First-principles data

Crystal  Symmetry  Case  Method  Remark  Result
cubic AuAgCs2Cl6  Fm-3m, cubic  r2SCAN structure  DFT (PBEsol)  without dispersion, so weakly bound layers or chains may lie too far apart  product of bulk resistivity and electron mean free path, ρ₀λ, for constant mean free path 37.3 ×10⁻¹⁶ Ω m²
the reactant complex of the gas-phase protolysis ScBr3 + HCOOH → Sc(HCOO)Br2 + HBr  -  singlet  ωB97X-D3(BJ)  -  length of the Sc–Br bond that is cleaved in the reaction 2.50 Å; scandium-bromine bond order from Mayer analysis for the bond that the reaction breaks 0.85; length of the H–O bond that is cleaved in the reaction 1.00 Å; hydrogen-oxygen bond order from Mayer analysis for the bond that the reaction breaks 0.85; r(Sc–O) for the bond made in the reaction 2.10 Å; Mayer bond order for the scandium–oxygen bond established in the course of the reaction 0.37